Computed values

Within r2SCAN+rVV10, a Cl atom (bonded to 2 Zr of the surface) of the adsorbed product of the step TiCl3* → TiCl2* + Cl* (earlier: TiCl4 dissociates at its bond to Cl) on bare monoclinic ZrO2(-111) (coverage 0.75 per nm²) (remark: the product may have lower forms) is found to have a shortest bond length Cl-Zr (to the surface) of 2.54 Å, a longest bond length Cl-Zr (to the surface) of 3.13 Å and a height above the adsorbate-free surface's top heavy atom of 0.9 Å.